Q: What does RPBE on rescaled rev-vdW-DF2 geometries give for Ru in place of one Ta atom 4.0 Å below the Al-terminated Al3Ta(110) surface (remark: the same calculation in rev-vdW-DF2 missed its lab check on pure metals)?
A: The E$_f$(Ru_Ta) with respect to solid Ru and Ta is -0.03 eV.